First-principles data

r2SCAN ΔSCF on r2SCAN+rVV10 geometries predicts that a surface Hf atom (bonded to 3 O and 4 F, and to Cl of the adsorbate; 2.0 Å below the adsorbate-free surface's top heavy atom) beside intact adsorbed ZrCl4 on fluorinated monoclinic HfO2(-111), with 18.3 F per nm² (coverage 0.76 per nm²) (remark: its lab check passed, but had no case like this; the surface is metastable, as it has a lower form; partly dissociated, with a bond stretched by over 18%; less sure, as electrons probably drifted into a level that the hole pulls down; less sure for a transition metal in a compound) has a core-level Hf 4f7/2 binding-energy shift (relative to the substrate's own line) of 0.99 eV and a final-state (screening) part of the Hf 4f7/2 shift (relative to the substrate's own line) of 0.07 eV.